Computed values

[PBEsol ΔSCF on r2SCAN+rVV10 geometries] bare amorphous HfO2 substrate, surface Hf atom (bonded to 5 O, and to O of the adsorbate; 2.0 Å below the adsorbate-free surface's top heavy atom) beside intact adsorbed EtOH, at a coverage of 0.84/nm² (remark: its lab check passed, but had no case like this; one small patch, and a learned potential made the glass; its calibration, in a metal, may not carry over; at best metastable, as a reacted form is lower; less sure for a transition metal in a compound): E_B(Hf 4f7/2) (adsorbate-free surface E_vac = 0, calibrated to one experimental line) = 21.54 eV